Compound; Space group; Case; Method; Remark; Calculated band gap [eV]; expt.
Co2PtNi; Amm2; -1.5% biaxial strain in the (100) plane; PBEsol; -; 0.00; -
HgTe (mercury telluride); F4̄3m, #216; -; B1WC; doubtful: the k-mesh, or the interpolation on it, may be too coarse; 0.32; band gap 0.0 eV (300 K)